Calculated properties

| Compound | Symmetry | Case | Theory | Remark | Theoretical band gap [eV] | experiment |
|---|---|---|---|---|---|---|
| AgH6IrLi2 | P-3m1 | - | HSE06 | - | 3.1 | - |
| Mg4S7Sn3 | Imm2 | - | GW (G0W0 from r2SCAN) | - | 0.7 | - |
| C18H10S4 | P-1 | at 8 GPa | PBEsol+D3(BJ) | - | 0.5 | - |
| ClCuI | P-1 | under uniaxial strain of +1.5% in the [100] direction, other dimensions fixed | PBEsol+DMFT | - | 0.0 | - |
| Hg2SnSiP4 | I-4 | on the lattice of Hg2GeSiP4 | HSE06 | - | 1.7 | - |
| Ag5Cu | P4/mmm | - | PBEsol+SOC | - | 0.0 | - |
| S4Se6Sn4V | P3m1 | - | LDA | - | 0.0 | - |
| CaLaSe2 | P4/mmm | - | HSEsol+SOC | - | 0.0 | - |
| hexagonal Ge2Sb2Te5 | P-3m1 | sheared by +1.5% between the [1-100] and [0001] axes | r2SCAN+rVV10 | - | 0.0 | unstrained Ge2Sb2Te5 (hexagonal, P-3m1): optical gap 0.5 eV |
| AsB5P2Sb2 | R3m | - | HSE06 | - | 0.7 | - |
| LaY3Ge2Mo2O16 | C2 | -1.5% biaxial strain in the (010) plane | HSE06 | - | 3.7 | - |
| Ag6Pd | R-3m | pressurized to 10 GPa | LDA | - | 0.0 | - |
| ordered In0.25Al0.75P0.25As0.75 | Pmm2 | -0.8% [001] uniaxial strain | HSE06 | - | 1.9 | - |
| AsB4P2Sb | Pm | sheared by +3% between the [010] and [001] axes | M06-2X | - | 3.1 | - |
| Cs2HKO8Te2 | C2/m | - | DD-r2SCANH+SOC | - | 7.4 | - |
| ordered In0.25Al0.75P0.75Sb0.25 | Pmm2 | constrained to the InAl3P3As lattice | r2SCAN | - | 1.0 | - |
| Al12CuNi | R-3 | -1.5% [11-20] uniaxial strain | BEEF-vdW | - | 0.0 | - |
| ordered Ba0.5Sr0.5O2 | C2/m | pressurized to 4 GPa | HSE06 | - | 4.3 | - |
| I6KLaLi2 | R3 | - | sX-LDA | - | 3.9 | - |
| Cs2NaZnF6 | Fm-3m | +1% biaxial strain in the (111) plane | HSE06 | - | 0.0 | - |
| Cu5SnSi | P4/mmm | -3% uniaxial strain along [110] | MS1 | - | 0.0 | - |
| Ti2Ru3Ni2Al3 | P4mm | - | HSE06 | - | 0.0 | - |
| Ir3RuSe8 | R-3 | - | PBEsol+DMFT | - | 0.0 | - |
| Sn2GeS6 | R-3 | - | HSE06 | - | 2.1 | - |
| zinc-blende BeSe | - | - | TASK | - | 3.9 | band gap 4.0 eV |
| In3Ru | P4_2/mnm | -1.6% [100] uniaxial strain | HSE06 | doubtful: the k-points may have missed a band edge, or a crossing of bands | 0.6 | - |
| Ag2Se3Sn | Cmc2_1 | under biaxial strain of -4.5% in the (001) plane, other dimensions fixed | PBEsol | - | 0.0 | unstrained Ag2Se3Sn (phase not stated): band gap 0.81 eV (293 K, photoelectric gap, photoconductivity) |
| ClGeH2I | Pna2_1 | pressurized to 8 GPa | LDA | - | 3.0 | - |
| Co9FePt2 | P3m1 | biaxially strained by +1% in the (11-20) plane | r2SCAN | - | 0.0 | - |
| Bi2CaS4 | I422 | - | GW (G0W0 from HSE06) | - | 1.0 | - |
| Hf5TaGeC3 | P3m1 | - | HSE06 | - | 0.0 | - |
| ordered GaP0.4As0.4Sb0.2 | C2 | - | PBEsol+D3(BJ) | - | 0.9 | - |